DFT results

Mg₂Mn₃O₈ [No. 186]; hybrid DFT (HSE06); volume: 10 Å³ per atom